Simulation summary

Compound & Space group & Case & Theory & Result \\
\hline
TaMo3Se7Te & P3m1 & - & LDA & average DOS within approximately ±0.4 eV of the Fermi level 0.236 states/eV per atom \\
In$_5$Al$_2$As$_3$Sb$_4$ & R3m & - & r2SCAN & mass per unit volume 5.196 g/cm^3; average nearest-neighbour interatomic distance 2.634 Å; unit-cell parameter a 4.425 Å; lattice parameter c 75.76 Å; average In-site bond length (4 nearest neighbors) 2.739 Å \\
copper selenophosphate & I$\bar{4}$2m & - & vdW-DF & modulus of rigidity (Hill average) 18.55 GPa; modulus of elasticity (Hill average) 49.59 GPa; C11 67.15 GPa; C12 43.29 GPa; C13 43.26 GPa; C33 62.86 GPa \\
Ba2N6BrCl & Pm & - & PET-MAD-S 1.6 (machine-learned potential) & volume 20.1 Å³/atom \\
Na4BaAs2 & R-3m & +3% biaxial strain in the (10-10) plane & PBEsol & directional harmonic mean hole mass ⟨1/m$_h$*⟩⁻¹ 0.181 m₀; energy difference ΔE with respect to the unstrained lattice 7.604 meV/atom; average in-plane stress (tensile positive) 1.471 GPa \\
Li$_2$TeF$_6$ & P$\bar{3}$1c & - & HSE06 & mass per unit volume 3.892 g/cm^3; average nearest-neighbour interatomic distance 2.055 Å; unit-cell parameter a 5.277 Å; lattice parameter c 9.038 Å \\
LaOsAl$_4$ & Pmma & - & r2SCAN & unit-cell parameter a 7.812 Å; lattice parameter b 4.196 Å; lattice parameter c 7.099 Å; mass per unit volume 6.237 g/cm^3; average nearest-neighbour interatomic distance 2.625 Å; shortest bond length from Os to its first coordination sphere 2.391 Å \\
CO2 & Pbcn & - & DD-r²SCANH+SOC & calculated band gap 12.08 eV \\